Computed values

* ZnGaAlSe4 [No. 82]: HSE06 calculated VBM–CBM gap 2.8 eV
* Ag3AsS4 [Pmn21]: r2SCAN calculated VBM–CBM gap 0.8 eV
* Li4TeI2 [No. 164]: r²SCAN+rVV10 calculated VBM–CBM gap 3.6 eV
* LaCu5 [Cmcm]: PBE calculated VBM–CBM gap 0.0 eV [experimental value: LaCu5 (Haucke compound, P6/mmm): band gap = 0 eV (a metal, no gap)]
* chalcopyrite cadmium germanium diphosphide: HSE06 calculated VBM–CBM gap 1.8 eV [experimental value: band gap = 1.8 eV]
* Ag2ZnBr4 [No. 70]: HSE06 calculated VBM–CBM gap 3.0 eV
* chalcopyrite MgSiP2 [I-42d]: r²SCAN+rVV10 calculated VBM–CBM gap 1.6 eV [experimental value: band gap = 2.03 eV (chalcopyrite, 298 K, pseudodirect, E perpendicular to c, photoconductivity)]
* CsTl2TaTe4 [I-42m]: HSE06 calculated VBM–CBM gap 2.4 eV